{"formula": "elemental silicon (Si)", "case": "H_{i}-Au_{Si} pair, charge -1, spin 1/2, about C1 symmetry, nucleus: Si with 4 Si at 2.36 to 2.37 Å, 3.81 Å from the atom with the most spin", "xc": "r2SCAN on HSE06 geometries", "remark": "the isotropic part lacks core polarization", "isotropic ²⁹Si hyperfine coupling a [MHz]": -30.0, "axial ²⁹Si hyperfine coupling b (A∥ = a + 2b) [MHz]": -4.54}
{"formula": "beta-trisilicon tetranitride", "case": "V_{N}-Si_{N} pair, charge +1, spin 1/2, on the N site with 3 Si at a mean 1.73 Å and the N site with 3 Si at a mean 1.74 Å, about C1 symmetry, nucleus: Si with 1 N at 1.94 Å and 3 Si at 2.17 to 2.22 Å, part of the defect, 3.6 Å from the atom with the most spin", "xc": "r2SCAN on HSE06 geometries", "remark": "the isotropic part lacks core polarization", "isotropic ²⁹Si hyperfine coupling a [MHz]": 9.68, "axial ²⁹Si hyperfine coupling b (A∥ = a + 2b) [MHz]": 1.10}
{"formula": "4H-carborundum", "case": "H_{i}-O_{C} pair, 4H polytype, charge 0, spin 1/2, on the quasi-cubic site of C, about C1 symmetry, nucleus: Si with 4 C at 1.88 to 1.89 Å, 2.96 Å from the atom with the most spin", "xc": "DD-PBE0 on HSE06 geometries", "remark": "this charge is never the stable one; rough, as it's sensitive to the k-mesh; the isotropic part lacks core polarization", "isotropic ²⁹Si hyperfine coupling a [MHz]": -17.8, "axial ²⁹Si hyperfine coupling b (A∥ = a + 2b) [MHz]": -2.02}
{"formula": "α-quartz silicon(IV) oxide", "sg": "P3_221", "case": "O_{i}-O_{i} pair, charge +1, spin 1/2, about C2 symmetry, nucleus: Si with 4 O at 1.59 to 1.64 Å, 2.83 Å from the atom with the most spin, mean of 2 alike", "xc": "r2SCAN on HSE06 geometries", "remark": "the isotropic part lacks core polarization", "isotropic ²⁹Si hyperfine coupling a [MHz]": -0.78, "axial ²⁹Si hyperfine coupling b (A∥ = a + 2b) [MHz]": -0.61}